A gallium atom occupying a platinum lattice site (10-fold site) in Pt8Al21 (I41/a, No. 88) (1 out of 16) was studied in r2SCAN meta-GGA, where its density of states within about 0.4 eV of the Fermi energy equals 0.206 states/eV per atom.
Within MACE-MPA-0 (machine-learned potential), Mg2Pd3As2 (C2/m, No. 12) (remark: doubtful: it relaxed to a cell whose proportions differ from the given one's by over 8%) is found to have a min. optical phonon freq. at Γ (imag. as negative) of 74.47 cm-1.
The (11-20) surface of PtPd2Au (R-3m) (11.1 Å film) was studied in HSE06 hybrid DFT (remark: doubtful: it includes the strain energy of another functional's geometry), where its E_surf equals 1.5 J m-2.
Within r2SCAN meta-GGA, a neutral thallium vacancy defect in a sheet of RuTlOCl4 (28-atom cell, chemical potentials of the pure elements) is found to have an E_form of 2.4 eV.
Within DFT (PBEsol), a tin atom occupying an indium lattice site (site 1 of 5) in In5Al2Sb7 (Cm, No. 8) (1 out of 15) (remark: doubtful) is found to have a substitution energy of 0.6 eV.
the (100) Th2Pd2In surface (P4/mbm, No. 127) (3.9 Å slab) was studied in HSE06 hybrid DFT, where its workfunction equals 3.2 eV.
Mo2InGaO8 (C2, No. 5) was studied in r2SCAN meta-GGA, where its net spin moment equals 0.2 μB per atom.
LaAuAgGe2 (I-4m2, No. 119) was studied in r2SCAN meta-GGA, where its calculated E_gap equals 0.0 eV.
Neutral lanthanum on the iron site in LaFeCoB2 (I-4m2, No. 119) (25-atom cell, chemical potentials of the pure elements) was studied in r²SCAN+rVV10, where its E_form equals 5.2 eV.
Within r2SCAN meta-GGA, the (100) HfTi4MoN6 surface (C2/m, No. 12) (13.6 Å slab) is found to have a workfunction of 3.4 eV.
Mg5ZnGa4 (P4/mmm, No. 123) was studied in r2SCAN meta-GGA, where its cell parameter a equals 3.288 Å, its cell parameter along the c axis equals 16.99 Å, its density equals 4.211 g/cm3, its avg. NN distance r_NN equals 2.872 Å and its smallest interatomic separation equals 2.840 Å.
Within DFT (PBEsol), Sn2Ge3Se2Te3 (R3m) is found to have a cell volume per atom of 26 Å³/atom.